DFT results

PBEsol ΔSCF on r2SCAN+rVV10 geometries gives a Xe atom (no bond to the surface) of reacted XeF2 (split into Xe (with no bond to the surface), F (on Ge and Si) and F (on Si)) on (2×1)-reconstructed Si0.5Ge0.5(100) with each dimer atom capped by a single Cl (adsorption density 0.82 nm⁻²) (remark: its lab check passed, but had no case like this; one random arrangement of the alloy; other products may be lower) a Xe 3d5/2 binding energy (referenced to the vacuum level of the adsorbate-free surface, calibrated to one measured line) of 675.33 eV.